Relaxed structures from a DFT study of N on C's site at the 90° Shockley partial in C (Fd-3m)

They can include metastable forms and reference structures, such as a clean host or a free molecule. Learned potentials proposed many of the starting structures, and made any amorphous part.

The defect in the dipole's cell (C575N, charge +1), relaxed in r2SCAN:
576
Lattice="12.3639 -12.4029 0.0097 13.8274 12.4029 -0.0127 0 0 10.0687" pbc="T T T"
C 12.921 -10.569 0.017
C 14.334 -10.036 0.017
C 9.909 -8.523 0.013
C 14.276 -8.492 0.013
C 11.361 -7.992 0.013
C 15.7 -7.96 0.009
C 6.918 -6.463 0.012
C 11.338 -6.44 0.01
C 15.688 -6.434 0.007
C 8.393 -5.928 0.004
C 12.798 -5.925 0.009
C 12.818 -4.379 0.008
C 17.146 -4.408 0.006
C 14.285 -3.872 0.006
C 18.595 -3.926 0.017
C 5.401 -3.849 0.004
C 9.897 -3.843 0.006
C 18.622 -2.393 0.025
C 9.96 -2.288 0.008
C 14.355 -2.329 0.004
C 2.359 -1.815 0.016
C 11.479 -1.789 0.006
C 2.194 -0.247 0.033
C 11.631 -0.244 0.016
C 0.705 0.265 0.016
C 4.979 0.317 0.047
C 13.118 0.261 0.002
C 13.256 1.806 0.005
C 22.367 1.766 0.01
C 4.832 1.893 0.007
C 8.998 1.93 0.018
C 19.255 2.226 0.032
C 14.746 2.313 0
C 23.807 2.33 0.006
C 10.432 2.377 0.006
C 19.267 3.814 0.014
C 10.487 3.902 0.005
C 14.817 3.859 0.002
C 20.754 4.35 0.006
C 11.934 4.395 0.003
C 16.302 4.364 0.002
C 7.638 5.948 -0.002
C 11.956 5.927 0.003
C 16.319 5.921 0.001
C 9.079 6.437 0.011
C 13.401 6.44 0
C 17.789 6.442 0.003
C 9.076 7.948 0.024
C 13.383 7.981 -0.001
C 17.768 8.009 -0.002
C 10.502 8.462 -0.002
C 14.821 8.505 -0.002
C 14.756 10.052 -0.002
C 11.856 10.541 -0.01
C 20.067 -1.941 0.114
C 8.776 0.447 0.173
N 20.352 -0.471 0.375
C 7.274 0.458 0.843
C 21.971 -0.45 1.123
C 6.946 1.945 1.139
C 7.662 -3.814 1.234
C 7.674 -2.233 1.204
C 9.264 -1.74 1.249
C 18.096 -0.322 1.226
C 15.298 0.242 1.238
C 24.74 0.246 1.25
C 8.327 2.475 1.248
C 5.481 4.46 1.231
C 10.747 -10.586 1.271
C 12.174 -10.051 1.274
C 12.106 -8.504 1.271
C 16.424 -8.469 1.261
C 9.147 -8.027 1.271
C 13.543 -7.981 1.27
C 9.127 -6.45 1.266
C 13.524 -6.439 1.268
C 17.842 -6.438 1.254
C 19.285 -5.955 1.265
C 6.178 -5.94 1.27
C 10.602 -5.926 1.268
C 14.97 -5.924 1.266
C 19.291 -4.454 1.276
C 10.618 -4.365 1.267
C 14.991 -4.39 1.264
C 6.169 -4.348 1.26
C 20.723 -3.963 1.31
C 12.103 -3.86 1.267
C 16.444 -3.893 1.264
C 16.502 -2.356 1.26
C 3.129 -2.322 1.275
C 12.172 -2.313 1.267
C 17.953 -1.882 1.269
C 22.122 -1.938 1.26
C 4.589 -1.761 1.283
C 13.663 -1.807 1.262
C 13.8 -0.263 1.255
C 4.435 -0.199 1.344
C 9.517 -0.19 1.312
C 2.89 0.293 1.305
C 10.975 0.283 1.283
C 19.911 1.691 1.325
C 11.103 1.832 1.268
C 15.449 1.784 1.253
C 2.711 1.855 1.269
C 21.539 2.221 1.271
C 12.568 2.329 1.265
C 16.978 2.277 1.254
C 4.099 2.404 1.26
C 17.032 3.835 1.259
C 21.492 3.819 1.262
C 12.637 3.872 1.262
C 8.347 3.961 1.258
C 18.528 4.336 1.272
C 9.785 4.426 1.262
C 14.104 4.379 1.26
C 9.8 5.937 1.267
C 14.126 5.924 1.26
C 18.533 5.923 1.264
C 11.237 6.44 1.262
C 15.586 6.44 1.259
C 11.225 7.966 1.261
C 15.566 7.994 1.258
C 12.649 8.491 1.257
C 17.02 8.527 1.258
C 12.591 10.031 1.252
C 14.002 10.566 1.255
C 13.854 12.136 1.255
C 20.717 -2.46 1.353
C 19.549 0.156 1.458
C 7.371 -0.158 2.317
C 6.205 2.47 2.435
C 12.924 -10.568 2.532
C 14.335 -10.034 2.535
C 9.905 -8.527 2.528
C 14.276 -8.494 2.529
C 11.359 -7.995 2.528
C 15.7 -7.968 2.525
C 6.918 -6.465 2.528
C 11.337 -6.442 2.526
C 15.686 -6.442 2.523
C 8.391 -5.925 2.521
C 12.798 -5.926 2.526
C 17.123 -5.938 2.518
C 12.819 -4.38 2.525
C 17.137 -4.427 2.522
C 8.395 -4.34 2.512
C 18.576 -3.962 2.527
C 14.285 -3.873 2.523
C 5.432 -3.819 2.523
C 9.891 -3.836 2.526
C 18.594 -2.478 2.536
C 22.826 -2.406 2.531
C 9.944 -2.277 2.53
C 14.354 -2.331 2.52
C 5.39 -2.22 2.515
C 2.351 -1.817 2.529
C 11.472 -1.785 2.531
C 15.819 -1.833 2.516
C 7.021 -1.698 2.451
C 15.948 -0.285 2.5
C 24.048 -0.299 2.484
C 2.188 -0.246 2.539
C 11.624 -0.243 2.545
C 17.409 0.189 2.471
C 22.49 0.208 2.458
C 0.71 0.264 2.523
C 13.122 0.262 2.529
C 17.659 1.737 2.533
C 13.259 1.806 2.522
C 22.337 1.765 2.506
C 4.807 1.942 2.526
C 8.967 1.879 2.517
C 14.75 2.312 2.517
C 23.798 2.322 2.513
C 10.417 2.354 2.524
C 19.264 3.809 2.548
C 10.478 3.892 2.521
C 14.82 3.859 2.517
C 6.202 3.967 2.472
C 20.755 4.346 2.526
C 11.93 4.389 2.52
C 16.305 4.364 2.518
C 7.632 4.455 2.509
C 11.953 5.923 2.519
C 16.322 5.924 2.517
C 7.639 5.955 2.52
C 9.081 6.439 2.529
C 13.4 6.438 2.518
C 17.796 6.448 2.519
C 9.078 7.945 2.544
C 13.382 7.98 2.516
C 17.778 8.025 2.515
C 10.5 8.468 2.524
C 14.819 8.503 2.515
C 14.753 10.05 2.513
C 11.853 10.545 2.508
C 19.977 -1.947 2.646
C 8.823 0.318 2.553
C 19.251 2.223 2.579
C 5.028 0.445 2.698
C 19.658 -0.465 2.938
C 6.52 0.453 3.376
C 18.149 -0.449 3.608
C 21.948 -0.32 3.747
C 6.849 1.933 3.67
C 10.739 -10.589 3.785
C 12.17 -10.053 3.789
C 12.103 -8.506 3.788
C 16.422 -8.464 3.788
C 9.157 -8.01 3.788
C 13.541 -7.983 3.787
C 9.135 -6.443 3.782
C 13.522 -6.441 3.785
C 17.843 -6.438 3.774
C 6.178 -5.941 3.786
C 10.605 -5.922 3.784
C 14.968 -5.928 3.783
C 19.285 -5.949 3.787
C 6.169 -4.351 3.779
C 10.62 -4.365 3.783
C 14.989 -4.396 3.782
C 19.292 -4.446 3.796
C 20.725 -3.957 3.819
C 12.105 -3.86 3.783
C 16.436 -3.903 3.78
C 7.657 -3.815 3.77
C 16.491 -2.378 3.778
C 3.119 -2.331 3.781
C 12.176 -2.314 3.784
C 7.666 -2.23 3.752
C 17.925 -1.931 3.766
C 22.092 -1.894 3.782
C 4.557 -1.763 3.779
C 13.666 -1.807 3.779
C 9.225 -1.74 3.809
C 13.805 -0.262 3.781
C 4.286 -0.192 3.841
C 15.293 0.243 3.767
C 24.732 0.247 3.758
C 2.84 0.287 3.807
C 10.926 0.289 3.817
C 11.094 1.832 3.787
C 15.444 1.788 3.777
C 2.706 1.859 3.787
C 12.566 2.328 3.78
C 16.963 2.286 3.776
C 21.582 2.292 3.793
C 4.099 2.419 3.787
C 8.291 2.395 3.758
C 17.027 3.84 3.778
C 21.523 3.848 3.782
C 8.329 3.924 3.767
C 12.637 3.871 3.779
C 18.524 4.345 3.79
C 9.776 4.408 3.778
C 14.104 4.378 3.777
C 5.484 4.455 3.752
C 9.794 5.928 3.783
C 14.126 5.923 3.776
C 18.531 5.925 3.78
C 11.235 6.433 3.778
C 15.586 6.438 3.776
C 11.224 7.959 3.777
C 15.564 7.991 3.773
C 12.649 8.491 3.774
C 17.016 8.522 3.773
C 12.592 10.034 3.771
C 14.005 10.567 3.771
C 13.858 12.136 3.762
C 20.718 -2.452 3.853
C 9.371 -0.194 3.857
C 20.128 1.721 3.856
C 20.499 0.176 3.988
C 6.428 -0.178 4.831
C 9.908 -8.523 5.048
C 14.275 -8.493 5.047
C 11.36 -7.992 5.047
C 15.7 -7.961 5.043
C 6.919 -6.463 5.046
C 11.338 -6.44 5.044
C 15.687 -6.435 5.042
C 8.393 -5.927 5.038
C 12.798 -5.925 5.044
C 17.129 -5.929 5.036
C 12.819 -4.379 5.042
C 17.146 -4.41 5.04
C 8.4 -4.349 5.028
C 14.286 -3.872 5.04
C 5.401 -3.849 5.038
C 9.897 -3.842 5.04
C 22.826 -2.421 5.035
C 5.342 -2.292 5.028
C 9.96 -2.288 5.042
C 14.356 -2.329 5.038
C 11.479 -1.789 5.041
C 15.828 -1.833 5.031
C 6.796 -1.724 4.963
C 15.996 -0.291 5
C 24.085 -0.289 5.017
C 17.553 0.194 4.96
C 22.639 0.192 4.985
C 13.118 0.261 5.036
C 17.698 1.739 5.009
C 13.256 1.806 5.039
C 22.368 1.762 5.043
C 4.832 1.892 5.041
C 14.746 2.313 5.034
C 23.806 2.33 5.041
C 10.432 2.377 5.04
C 6.207 2.45 4.968
C 19.266 3.813 5.049
C 10.487 3.903 5.039
C 14.818 3.858 5.036
C 6.197 3.956 5.001
C 20.754 4.35 5.04
C 7.631 4.444 5.023
C 11.934 4.395 5.037
C 16.303 4.363 5.036
C 7.638 5.947 5.032
C 11.956 5.927 5.037
C 16.319 5.921 5.035
C 9.079 6.437 5.045
C 13.401 6.44 5.035
C 17.789 6.441 5.037
C 13.383 7.981 5.034
C 17.768 8.008 5.033
C 10.502 8.462 5.032
C 14.821 8.505 5.033
C 14.756 10.052 5.033
C 11.854 10.542 5.026
C 12.92 -10.569 5.051
C 14.334 -10.037 5.052
C 18.593 -3.926 5.052
C 18.631 -2.397 5.06
C 20.073 -1.935 5.148
C 2.359 -1.815 5.051
C 2.193 -0.247 5.068
C 11.631 -0.244 5.051
C 0.703 0.265 5.052
C 4.979 0.317 5.081
C 8.998 1.93 5.052
C 19.256 2.228 5.066
C 9.076 7.946 5.058
C 8.776 0.447 5.208
C 20.402 -0.457 5.441
C 7.274 0.458 5.877
C 21.894 -0.448 6.125
C 7.674 -2.233 6.238
C 6.946 1.945 6.173
C 10.746 -10.587 6.306
C 12.172 -10.051 6.308
C 12.105 -8.505 6.305
C 16.424 -8.469 6.296
C 9.146 -8.027 6.305
C 13.542 -7.982 6.304
C 9.127 -6.45 6.3
C 13.524 -6.44 6.302
C 17.841 -6.439 6.289
C 19.284 -5.956 6.299
C 6.178 -5.94 6.304
C 10.602 -5.926 6.303
C 14.97 -5.925 6.3
C 19.291 -4.457 6.31
C 10.618 -4.365 6.301
C 14.992 -4.39 6.299
C 6.169 -4.348 6.294
C 20.721 -3.969 6.347
C 12.103 -3.86 6.301
C 16.444 -3.893 6.297
C 7.662 -3.814 6.269
C 16.504 -2.356 6.294
C 3.129 -2.322 6.31
C 12.172 -2.313 6.302
C 17.955 -1.88 6.301
C 22.116 -1.944 6.295
C 4.589 -1.761 6.318
C 13.663 -1.807 6.296
C 9.264 -1.74 6.284
C 13.8 -0.263 6.289
C 18.098 -0.32 6.265
C 9.517 -0.189 6.346
C 15.298 0.242 6.272
C 24.735 0.246 6.285
C 2.889 0.293 6.339
C 10.975 0.283 6.317
C 11.103 1.832 6.303
C 15.45 1.784 6.287
C 2.711 1.855 6.304
C 21.533 2.22 6.305
C 12.568 2.33 6.299
C 16.978 2.277 6.287
C 4.099 2.403 6.294
C 8.327 2.475 6.283
C 17.032 3.835 6.293
C 21.491 3.818 6.297
C 12.637 3.872 6.296
C 8.347 3.961 6.292
C 18.528 4.337 6.307
C 9.785 4.426 6.297
C 14.104 4.379 6.294
C 5.481 4.459 6.265
C 9.8 5.937 6.302
C 14.126 5.924 6.294
C 18.533 5.923 6.298
C 11.237 6.44 6.296
C 15.586 6.44 6.293
C 11.224 7.966 6.296
C 15.566 7.994 6.292
C 12.648 8.492 6.292
C 17.02 8.526 6.293
C 12.59 10.033 6.287
C 14.001 10.567 6.29
C 13.851 12.137 6.291
C 20.719 -2.474 6.382
C 4.435 -0.199 6.378
C 19.903 1.697 6.367
C 19.551 0.16 6.495
C 7.371 -0.158 7.351
C 8.395 -4.34 7.546
C 5.39 -2.22 7.55
C 15.818 -1.833 7.549
C 7.021 -1.698 7.485
C 15.946 -0.284 7.535
C 24.033 -0.295 7.52
C 17.404 0.19 7.505
C 22.485 0.2 7.482
C 22.334 1.761 7.539
C 23.795 2.321 7.546
C 6.205 2.47 7.47
C 6.202 3.967 7.506
C 7.632 4.455 7.543
C 17.778 8.025 7.549
C 14.819 8.503 7.55
C 14.752 10.05 7.548
C 11.849 10.546 7.543
C 12.923 -10.568 7.567
C 14.335 -10.035 7.569
C 9.904 -8.528 7.562
C 14.275 -8.494 7.563
C 11.359 -7.995 7.562
C 15.7 -7.968 7.559
C 6.917 -6.465 7.562
C 11.337 -6.442 7.561
C 15.686 -6.442 7.558
C 8.391 -5.925 7.556
C 12.798 -5.926 7.56
C 17.123 -5.938 7.552
C 12.819 -4.381 7.559
C 17.136 -4.428 7.556
C 18.575 -3.963 7.56
C 14.285 -3.873 7.557
C 5.432 -3.819 7.558
C 9.891 -3.836 7.56
C 18.594 -2.478 7.569
C 22.825 -2.405 7.56
C 9.944 -2.277 7.564
C 14.354 -2.331 7.554
C 2.351 -1.817 7.563
C 11.472 -1.785 7.565
C 2.187 -0.247 7.574
C 11.624 -0.242 7.579
C 0.708 0.264 7.557
C 8.824 0.318 7.587
C 13.122 0.262 7.563
C 17.657 1.739 7.569
C 13.259 1.806 7.556
C 4.807 1.942 7.56
C 8.967 1.879 7.551
C 19.245 2.229 7.613
C 14.75 2.312 7.551
C 10.417 2.354 7.558
C 19.262 3.812 7.586
C 10.478 3.892 7.556
C 14.82 3.859 7.552
C 20.754 4.346 7.56
C 11.93 4.389 7.555
C 16.305 4.364 7.552
C 11.953 5.923 7.554
C 16.322 5.925 7.551
C 7.638 5.955 7.554
C 9.081 6.438 7.566
C 13.399 6.438 7.552
C 17.796 6.448 7.554
C 9.078 7.944 7.579
C 13.382 7.98 7.55
C 10.499 8.468 7.559
C 19.975 -1.948 7.675
C 5.028 0.445 7.732
C 19.647 -0.466 7.967
C 6.52 0.453 8.41
C 18.141 -0.448 8.644
C 6.849 1.933 8.705
C 10.738 -10.589 8.818
C 12.169 -10.053 8.823
C 12.103 -8.507 8.822
C 16.422 -8.464 8.823
C 9.156 -8.011 8.822
C 13.541 -7.983 8.821
C 9.134 -6.444 8.816
C 13.522 -6.442 8.819
C 17.843 -6.438 8.808
C 6.178 -5.941 8.82
C 10.605 -5.923 8.818
C 14.968 -5.928 8.817
C 19.285 -5.949 8.822
C 6.169 -4.351 8.814
C 10.62 -4.365 8.817
C 14.988 -4.397 8.816
C 19.291 -4.446 8.83
C 12.105 -3.86 8.817
C 16.435 -3.903 8.814
C 7.657 -3.815 8.804
C 16.488 -2.379 8.812
C 3.119 -2.331 8.816
C 12.176 -2.314 8.818
C 7.666 -2.23 8.786
C 17.922 -1.93 8.798
C 22.092 -1.895 8.815
C 4.557 -1.763 8.813
C 13.666 -1.807 8.814
C 9.225 -1.74 8.843
C 13.803 -0.262 8.816
C 21.942 -0.325 8.785
C 15.29 0.243 8.801
C 24.728 0.247 8.79
C 2.84 0.287 8.841
C 11.094 1.832 8.822
C 15.443 1.788 8.812
C 2.706 1.859 8.821
C 12.566 2.328 8.815
C 16.961 2.287 8.81
C 21.582 2.291 8.827
C 4.099 2.419 8.821
C 8.291 2.394 8.793
C 17.026 3.841 8.813
C 21.522 3.847 8.817
C 8.329 3.924 8.801
C 12.637 3.871 8.813
C 18.523 4.347 8.825
C 9.776 4.408 8.813
C 14.104 4.378 8.811
C 5.484 4.455 8.786
C 9.794 5.928 8.818
C 14.126 5.923 8.81
C 18.531 5.926 8.816
C 11.235 6.433 8.812
C 15.585 6.438 8.81
C 11.224 7.959 8.811
C 15.564 7.991 8.808
C 12.649 8.491 8.808
C 17.016 8.522 8.807
C 12.592 10.034 8.803
C 14.004 10.567 8.805
C 13.856 12.136 8.797
C 20.724 -3.957 8.855
C 20.716 -2.446 8.882
C 4.286 -0.192 8.875
C 9.371 -0.194 8.892
C 10.926 0.289 8.852
C 20.125 1.721 8.894
C 20.495 0.173 8.995
C 6.428 -0.178 9.865
C 6.796 -1.724 9.997
C 15.993 -0.291 10.035
C 17.548 0.194 9.993
C 22.627 0.199 10.024
C 17.695 1.739 10.043
C 6.207 2.45 10.002
C 6.197 3.956 10.035
C 17.13 -5.928 10.07
C 8.4 -4.349 10.062
C 22.827 -2.421 10.067
C 5.342 -2.292 10.063
C 15.826 -1.833 10.065
C 24.087 -0.291 10.052
C 7.631 4.445 10.058
